{"formula": "adsorbed SiH3Cl on Si/Ti-terminated Ti5Si3(0001)", "xc": "detailed balance with unit sticking on r2SCAN+rVV10//rev-vdW-DF2", "remark": "the same calculation in rev-vdW-DF2 missed its lab check on binding energies; run without spin, with rev-vdW-DF2's change with spin added; the program warned about an electronic state", "log10 of the thermal desorption rate constant k_des in s⁻¹ at 200 °C": -12.5, "log10 of the thermal desorption rate constant k_des in s⁻¹ at 300 °C": -7.4, "log10 of the thermal desorption rate constant k_des in s⁻¹ at 400 °C": -3.8}
{"formula": "a shorted capacitor of polar (Pca21) Hf0.5Zr0.5O2 (001) between W(110) electrodes", "case": "8 cation planes thick, ordered alloy, bcc W strained to fit the film, abrupt single-domain model, polarization counted from cubic fluorite, with Y in place of all the outermost cations and 1/2 O removed for each outermost cation at its top interface, polarized toward the top interface", "xc": "LDA on r2SCAN+rVV10 geometries", "remark": "not checked against measurements", "E⊥ in the film (normal to the film plane, negative if opposing P) [MV/cm]": -2.1}